DFT results

According to r2SCAN+rVV10, Zr₂TcIn [P4/mmm] has an energy of formation of -0.5 eV per atom.
At the PBEsol level, the (201) surface of SrRh3P2 [C2/m] shows a surface energy of 1.5 J/m².
At the RPA on RPBE's orbitals, for r2SCAN's lowest face level, CrB-type YSi [Cmcm] shows a surface energy by the RPA of 1.31 J/m².
At the r2SCAN (on a learned potential's structures, which DFT didn't relax again where its forces were small, with any size correction from that potential's own relaxations) level, Sc₂IrO₆ [P4₂/mnm] (remark: here with no correction for the supercell's size) shows a migration barrier for O by vacancies along the easiest path of 1.56 eV.